First-principles data

We ran RPBE ΔSCF on r²SCAN+rVV10 geometries on an S atom (in CH3O2S; bonded to 2 O and C, and to Co of the surface) of reacted MeSO3H (split into CH3O2S (on Co) and OH (on Co)) on pristine Co(0001) (adsorption density 1.19 nm⁻²) (remark: its lab check passed, but had no case like this; other products may be lower) and found that its S 2p3/2 core-level binding energy (CLBE, Fermi-level reference, aligned to one measured peak) is 166.02 eV.

We ran RPBE ΔSCF on r²SCAN+rVV10 geometries on an S atom (in C2H5S; bonded to C, and to 3 Rh of the surface) of reacted EtSH (split into C2H5S (on Rh) and H (on Rh)) on pristine Rh(111) (adsorption density 1.01 nm⁻²) (remark: its lab check passed, but had no case like this; other products may be lower) and found that its S 2p3/2 core-level binding energy (CLBE, Fermi-level reference, aligned to one measured peak) is 162.92 eV.

We ran r²SCAN ΔSCF on r²SCAN+rVV10 geometries on an S atom (bonded to 2 H, and to Hf of the surface; donating an H bond to O) of intact adsorbed H2S on HfO2(-111) (monoclinic, hydroxylated, 2.3 terminal OH nm⁻² + 2.3 bridging OH nm⁻²) (adsorption density 0.76 nm⁻²) (remark: its lab check passed, but had no case like this) and found that its EB(S 2p3/2) (adsorbate-free surface E_vac = 0, calibrated to one experimental line) is 168.40 eV.

When an S atom (bonded to 2 H, and to Ga of the surface; donating an H bond to O) of intact adsorbed H2S on bare a-InGaZnO4 surface (adsorption density 0.86 nm⁻²) is calculated with HSE06 ΔSCF on r²SCAN+rVV10 geometries (remark: its lab check passed, but had no case like this; one small patch, and a learned potential made the glass; at best metastable, as a reacted form is lower), the EB(S 2p3/2) (adsorbate-free surface E_vac = 0, calibrated to one experimental line) is 169.69 eV.

When an S atom (bonded to O and Si of the surface) of adsorbed atomic S on hydroxylated α-cristobalite SiO2(101) (single silanols, 4.9 OH/nm²) (adsorption density 0.61 nm⁻²) is calculated with HSE06 ΔSCF on r²SCAN+rVV10 geometries (remark: its lab check passed, but had no case like this; at best metastable, as a reacted form is lower; a bond of the surface opens), the EB(S 2p3/2) (adsorbate-free surface E_vac = 0, calibrated to one experimental line) is 169.66 eV.

We ran HSE06 ΔSCF on r²SCAN+rVV10 geometries on an S atom (in CH3S; bonded to C, and to Si of the surface) of reacted MeSH (split into CH3S (on Si) and H (on Si)) on bare Si(100), with buckled dimers (p(2×2)) (coverage 0.85 per nm²) (remark: its lab check passed, but had no case like this; other products may be lower) and found that its EB(S 2p3/2) (adsorbate-free surface E_vac = 0, calibrated to one experimental line) is 167.27 eV.

We ran RPBE ΔSCF on r²SCAN+rVV10 geometries on an S atom (bonded to 2 Ru and Al of the surface) of adsorbed atomic S on clean RuAl(110) (adsorption density 1.00 nm⁻²) (remark: its lab check passed, but had no case like this) and found that its S 2p3/2 core-level binding energy (CLBE, Fermi-level reference, aligned to one measured peak) is 161.39 eV.

When an S atom (bonded to 3 Ir of the surface) of reacted COS (split into CO (on Ir) and S (on Ir)) on pristine Ir(111) (adsorption density 0.98 nm⁻²) is calculated with PBEsol ΔSCF on r²SCAN+rVV10 geometries (remark: its lab check passed, but had no case like this; other products may be lower), the S 2p3/2 core-level binding energy (CLBE, Fermi-level reference, aligned to one measured peak) is 162.17 eV.

When an S atom (in OS; bonded to O, and to 2 Ru of the surface) of reacted SOCl2 (split into OS (on Ru) and 2 × Cl (on Ru)) on Ru(0001) with a quarter monolayer of atomic oxygen adsorbed at hcp hollows in a (2×2) arrangement (adsorption density 0.99 nm⁻²) is calculated with PBEsol ΔSCF on r²SCAN+rVV10 geometries (remark: other products may be lower), the S 2p3/2 core-level binding energy (CLBE, Fermi-level reference, aligned to one measured peak) is 163.02 eV.

We ran r²SCAN ΔSCF on r²SCAN+rVV10 geometries on an S atom (in CH3S; bonded to C, and to 3 Mo of the surface) of reacted MeSH (split into CH3S (on Mo) and H (on Mo)) on bare Mo(110) (coverage 0.89 per nm²) (remark: its lab check passed, but had no case like this; other products may be lower) and found that its S 2p3/2 core-level binding energy (CLBE, Fermi-level reference, aligned to one measured peak) is 162.86 eV.

We ran PBEsol ΔSCF on r²SCAN+rVV10 geometries on an S atom (bonded to H and C, and to Ti of the surface) of intact adsorbed EtSH on bare TiN(100) (coverage 0.86 per nm²) (remark: its lab check passed, but had no case like this) and found that its S 2p3/2 core-level binding energy (CLBE, Fermi-level reference, aligned to one measured peak) is 164.27 eV.

We ran PBEsol ΔSCF on r²SCAN+rVV10 geometries on an S atom (in CH3O2S; bonded to 2 O and C, and to W of the surface) of reacted MeSO3H (split into CH3O2S (on W) and OH (on W)) on bare W(110) (coverage 0.88 per nm²) (remark: its lab check passed, but had no case like this; other products may be lower) and found that its S 2p3/2 core-level binding energy (CLBE, Fermi-level reference, aligned to one measured peak) is 166.30 eV.